Calculated properties

optB88-vdW//rev-vdW-DF2 gives the reaction Ir(MeCp)(chd)* → Ir(MeCp)* + chd* on Ir(211) precovered with 5.5 H per nm² (1.82 nm² cell, chd: 1,3-cyclohexadiene) (remark: the same calculation in rev-vdW-DF2 missed its lab check on clean surfaces' barriers; an adsorbate's ring lies on the surface, and has nearly left its metal) an intrinsic activation energy of the surface step, from the adsorbed reactant of 0.39 eV.
r2SCAN+rVV10//rev-vdW-DF2 predicts that dissociation of Ru(C₆H₆)(chd)* into Ru(cyclo[CCHCHCHCHCH])(chd)* and H* on Ru(10-15) predosed with 5.9 CO per nm² (1.69 nm² cell, chd: 1,3-cyclohexadiene) (remark: the same calculation in rev-vdW-DF2 missed its lab check on clean surfaces' barriers; an adsorbate's ring lies on the surface, and has nearly left its metal) has an intrinsic activation energy of the surface step, from the adsorbed reactant of 0.67 eV.
r2SCAN+rVV10//rev-vdW-DF2 gives the reaction Al(dmap)(CH3)2* → Al(CH3)2* + dmap* on Cu(111) (dmap: 1-dimethylamino-2-propoxide) (remark: the same calculation in rev-vdW-DF2 missed its lab check; DFT didn't follow the whole path) an intrinsic activation energy of the surface step, from the adsorbed reactant of 0.91 eV and a saddle-point energy with respect to the gaseous reactant of -0.33 eV.
optB88-vdW//rev-vdW-DF2 predicts that the reaction CH3* → CH2* + H* on Rh(100) (remark: the same calculation in rev-vdW-DF2 missed its lab check) has an intrinsic activation energy of the surface step, from the adsorbed reactant of 0.37 eV.
optB88-vdW//rev-vdW-DF2 gives the dissociation of adsorbed CH₃C(CH₂)O into adsorbed CH₂C(CH₂)O and H on Pt(111) (remark: the same calculation in rev-vdW-DF2 missed its lab check) an intrinsic activation energy of the surface step, from the adsorbed reactant of 0.84 eV.
optB88-vdW//rev-vdW-DF2 gives CH₃CH(CH₃)NCHCH* → CH₃C(CH₃)NCHCH* + H* on the Al-terminated NiAl(100) surface (remark: the same calculation in rev-vdW-DF2 missed its lab check) an intrinsic activation energy of the surface step, from the adsorbed reactant of 0.88 eV.
RPBE//rev-vdW-DF2 gives the conversion of adsorbed Mo(acac)3 into adsorbed Mo(acac)2 plus adsorbed acac on Mo(110) covered beforehand with 3.4 C₂H₅ per nm² (1.75 nm² cell, acac: acetylacetonate) (remark: the reactant is unbound in this method, so this means little; the top lies below the separated reactants or products) an intrinsic activation energy of the surface step, from the adsorbed reactant of -0.38 eV.
RPBE//rev-vdW-DF2 gives the reaction Co(CH3N(CH2)CH2CH2N(CH3)CH3)* → Co* + CH3N(CH2)CH2CH2N(CH3)CH3* on Al/Co-terminated CoAl(110) precovered with 2.2 I per nm² (A = 0.91 nm²) (remark: the barrier may be too high, as the path starts above the reactants' lowest state; only an estimate, as no saddle converged) an intrinsic activation energy of the surface step, from the adsorbed reactant of 1.46 eV and an activation energy of the reverse reaction from the separately adsorbed products of 0.73 eV.
optB88-vdW//rev-vdW-DF2 predicts that the reaction Al(C2H5)F* → Al(C2H5)* + F* on Al-terminated Ni2Al3(10-11) (remark: the same calculation in rev-vdW-DF2 missed its lab check) has an intrinsic activation energy of the surface step, from the adsorbed reactant of 0.13 eV.
r2SCAN+rVV10//rev-vdW-DF2 predicts that the reaction AlH(CH3)2* → Al(CH3)2* + H* on Al-terminated RuAl(100) precovered with 1.9 tmm per nm² (1.07 nm² cell, tmm: trimethylenemethane) (remark: the same calculation in rev-vdW-DF2 missed its lab check on clean surfaces' barriers) has an intrinsic activation energy of the surface step, from the adsorbed reactant of 1.51 eV, an activation energy of the reverse reaction from the separately adsorbed products of 0.60 eV, a saddle-point energy with respect to the gaseous reactant of -0.74 eV and a transition-state energy relative to that on the clean surface, both referenced to the gas phase of 0.21 eV.
optB88-vdW//rev-vdW-DF2 predicts that the reaction Ni(tmeda)Cl2* → Ni(CH3N(CH2)CH2CH2N(CH3)CH3)Cl2* + H* on Ni/Si-terminated NiSi(111) precovered with 3.9 I per nm² (1.54 nm² cell, tmeda: tetramethylethylenediamine) (remark: the same calculation in rev-vdW-DF2 missed its lab check on clean surfaces' barriers; the barrier may be too high, as the path starts above the reactants' lowest state; the barrier may be too low, as DFT didn't follow the whole path) has an intrinsic activation energy of the surface step, from the adsorbed reactant of 1.97 eV.
r2SCAN+rVV10//rev-vdW-DF2 gives cyclo[CH(SiCl)CHCHCHCH]* + * → cyclo[CH(Si)CHCHCHCH]* + Cl* on Ti₅Si₃(0001) (Si/Ti-terminated) (remark: the same calculation in rev-vdW-DF2 missed its lab check; run without spin, with rev-vdW-DF2's change with spin added; the program warned about an electronic state) an intrinsic activation energy of the surface step, from the adsorbed reactant of 0.05 eV.
RPBE//rev-vdW-DF2 gives the reaction (Cp)* → cyclo[CCHCHCHCH]* + H* on Co/Si-terminated CoSi(100) precovered with 15.4 Si per nm² (A = 1.17 nm²) (remark: the surface itself rearranges; the layer rearranges into a higher form than its reference, and a lower one may exist) an intrinsic activation energy of the surface step, from the adsorbed reactant of 1.74 eV, an activation energy of the reverse reaction from the separately adsorbed products of 1.40 eV and a transition-state energy relative to that on the clean surface, both referenced to the gas phase of -0.09 eV.
optB88-vdW//rev-vdW-DF2 gives the surface reaction CH₃CHCH₂* → CH₃CCH₂* + H* over η2-CuAl(001) (Al/Cu termination, b < c < a setting) (remark: the same calculation in rev-vdW-DF2 missed its lab check) an intrinsic activation energy of the surface step, from the adsorbed reactant of 1.21 eV and a saddle-point energy with respect to the gaseous reactant of -0.18 eV.
r2SCAN+rVV10//rev-vdW-DF2 predicts that the decomposition of CHCCHCC* to CHCC* + CHC* on the (110) face of IrAl terminated by both aluminum and iridium and carrying 15.6 Al adatoms per square nanometer (A = 1.02 nm²) (remark: the same calculation in rev-vdW-DF2 missed its lab check on clean surfaces' barriers; the surface itself rearranges; the barrier may be too high, as the path starts above the reactants' lowest state) has an intrinsic activation energy of the surface step, from the adsorbed reactant of 1.84 eV.
RPBE//rev-vdW-DF2 predicts that the reaction Hf(N(CH3)2)2(NH3)(Cp)* → Hf(HN(CH3)2)(N(CH3)2)(NH2)(Cp)* on Hf/N-terminated HfN(100) (remark: a much lower path may exist; further bonds break past the saddle) has an intrinsic activation energy of the surface step, from the adsorbed reactant of 1.12 eV.
RPBE//rev-vdW-DF2 gives the reaction Ta(CH3OH)(CH3O)4N* → Ta(CH3O)4N* + CH3OH* on N-terminated ε-TaN(10-11) (remark: the barrier may be far too high, as the path may not begin at the reactant's lowest pose) an intrinsic activation energy of the surface step, from the adsorbed reactant of 0.03 eV.
optB88-vdW//rev-vdW-DF2 predicts that SiCl₃OH* → SiCl₂OH* + Cl* on the Si-terminated Mo₅Si₃(110) surface (remark: the same calculation in rev-vdW-DF2 missed its lab check) has an intrinsic activation energy of the surface step, from the adsorbed reactant of 0.65 eV and a saddle-point energy with respect to the gaseous reactant of 0.05 eV.
RPBE//rev-vdW-DF2 predicts that the surface reaction MoF₅(a) → MoF₄(a) + F(a) on the Si termination of Mo₃Si(110) in the presence of 17.7 preadsorbed Si atoms per nm² (A = 1.35 nm²) (remark: the surface itself rearranges; the barrier may be too high, as the path starts above the reactants' lowest state; the search may have missed a lower arrangement of the layer; the barrier may be too low, as DFT didn't follow the whole path) has an intrinsic activation energy of the surface step, from the adsorbed reactant of 0.25 eV and an activation energy of the reverse reaction from the separately adsorbed products of 1.15 eV.
rev-vdW-DF2 gives adsorbed SiBr₂CH₃ splitting into adsorbed CH₃ and SiBr₂ on tetragonal MoSi₂(110) with Mo/Si termination (remark: this method missed its lab check) an intrinsic activation energy of the surface step, from the adsorbed reactant of 1.50 eV.
rev-vdW-DF2 gives the reaction SiH3Cl* → SiH3* + Cl* on Si-terminated CoSi2(111) precovered with 4.0 (Cp) per nm² (1.49 nm² cell) (remark: this method missed its lab check on clean surfaces' barriers; the layer has a lower arrangement that the search missed; a structure isn't fully relaxed; a lower path, on which other bonds change too, may exist; the barrier may be too low, as DFT didn't follow the whole path) an intrinsic activation energy of the surface step, from the adsorbed reactant of 1.68 eV and a saddle-point energy with respect to the gaseous reactant of 1.30 eV.
RPBE//rev-vdW-DF2 gives the reaction CH3CCH* → CH3CC* + H* on W(110) an intrinsic activation energy of the surface step, from the adsorbed reactant of 1.15 eV and a saddle-point energy with respect to the gaseous reactant of -2.37 eV.
optB88-vdW//rev-vdW-DF2 predicts that the reaction Sc(N(CH3)2)3* → Sc(N(CH3)2)2* + N(CH3)2* on Sc/Si-terminated ScSi(010) (axes c < a < b) (remark: the same calculation in rev-vdW-DF2 missed its lab check) has an intrinsic activation energy of the surface step, from the adsorbed reactant of 0.96 eV and a saddle-point energy with respect to the gaseous reactant of -3.07 eV.
r2SCAN+rVV10//rev-vdW-DF2 predicts that the reaction Cu(dmap)2* → Cu(dmap)* + dmap* on Al-terminated θ-CuAl2(001) (dmap: 1-dimethylamino-2-propoxide) (remark: the same calculation in rev-vdW-DF2 missed its lab check; a bond is so stretched that an adsorbate may be little more than its pieces) has an intrinsic activation energy of the surface step, from the adsorbed reactant of 0.24 eV.
rev-vdW-DF2 predicts that TaF(ad) → Ta(ad) + F(ad) on the Si-terminated TaSi₂(10-12) slab pre-dosed with 2.6 SiCl per nm² (A = 1.53 nm²) (remark: this method missed its lab check on clean surfaces' barriers) has an intrinsic activation energy of the surface step, from the adsorbed reactant of 1.60 eV, an activation energy of the reverse reaction from the separately adsorbed products of 0.20 eV and a transition-state energy relative to that on the clean surface, both referenced to the gas phase of -0.10 eV.
rev-vdW-DF2 predicts that the reaction Ru(Me-amd)2(CO)2* → Ru(Me-amd)2(CO)* + CO* on Ru/Si-terminated CsCl-type RuSi(110) (Me-amd: N,N'-dimethylacetamidinate) (remark: this method missed its lab check; the barrier may be too low, as DFT didn't follow the whole path) has an intrinsic activation energy of the surface step, from the adsorbed reactant of 0.02 eV and a saddle-point energy with respect to the gaseous reactant of -1.27 eV.